| formula | system | functional | remark | result |
|---|---|---|---|---|
| a-Al$_2$O$_3$ slab with 7.2 surface OH per nm² | reaction C6H5O* + H* → phenol at a full inhibitor layer of phenol (bound by phenol + OH* → C6H5O* + H2O; 3.6 per nm²), lateral cell area: 1.11 nm² | transition-state theory on rev-vdW-DF2//r²SCAN+rVV10 | r2SCAN+rVV10 missed its lab check on layers' densities and losses; one patch of a glass that a learned potential made; the slab has a lower form | forward Arrhenius activation energy at 250 °C 0.41 eV; base-10 logarithm of the forward rate constant in s⁻¹ at 250 °C 8.6; log10(k_−1/s⁻¹) for the reverse step at 250 °C 10.7; −k$_B$ d ln k$_{des}$/d(1/T) of the gaseous product at 250 °C 0.65 eV; log10 k in s⁻¹ for the product desorption step at 250 °C 11.3 |
| a-Si$_3$N$_4$ with 4.3 NH$_2$/nm² and 4.3 NH/nm² | reaction C5H7O2* + H* → Hacac at a full inhibitor layer of acetylacetone (enol) (bound by Hacac + NH2* → C5H7O2* + NH3; 3.4 per nm²), lateral cell area: 1.16 nm² | transition-state theory on ωB97M-V//r²SCAN+rVV10 | r2SCAN+rVV10 missed its lab check on layers' densities and losses; a higher saddle may lie on the way; from a constrained structure, not a true saddle; its edge-sharing tetrahedra may be unusually reactive; one patch of a glass that a learned potential made; the slab has a lower form; with estimated vibrations | forward Arrhenius activation energy at 250 °C 4.50 eV; base-10 logarithm of the forward rate constant in s⁻¹ at 250 °C -29.9 |
| amorphous HfO2 with 6.7 OH per nm² | reaction C6H15OSi* + H* → C6H16OSi at a full inhibitor layer of butyl(dimethylamino)dimethylsilane (bound by SiMe2(nBu)(NMe2) + H* → SiC6H15* + C2H7N; 2.5 per nm²), 1.19 nm² cell | transition-state theory on rev-vdW-DF2//r²SCAN+rVV10 | r2SCAN+rVV10 missed its lab check on layers' densities and losses; crowded by its periodic images; one patch of a glass that a learned potential made | forward Arrhenius activation energy at 250 °C 0.31 eV; base-10 logarithm of the forward rate constant in s⁻¹ at 250 °C 10.3; log10(k_−1/s⁻¹) for the reverse step at 250 °C 11.9 |
| a-SiO$_2$ slab with 4.1 surface OH per nm² | reaction C2H6ClOSi* + H* → C2H7ClOSi at a full inhibitor layer of dichlorodimethylsilane (bound by SiMe2Cl2 + H* → SiC2H6Cl* + HCl; 2.8 per nm²), lateral cell area: 1.45 nm² | transition-state theory on r²SCAN+rVV10 | this method missed its lab check on layers' densities and losses; one patch of a glass that a learned potential made; the slab has a lower form | forward Arrhenius activation energy at 250 °C 1.88 eV; common logarithm of the preexponential factor (in s⁻¹) of the forward rate constant at 250 °C 12.5; base-10 logarithm of the forward rate constant in s⁻¹ at 250 °C -5.6; log10(k_−1/s⁻¹) for the reverse step at 250 °C 11.5; −k$_B$ d ln k$_{des}$/d(1/T) of the gaseous product at 250 °C 0.52 eV; log₁₀ of the Arrhenius prefactor for desorption of the gaseous reaction product, in s⁻¹, at 250 °C 17.5 |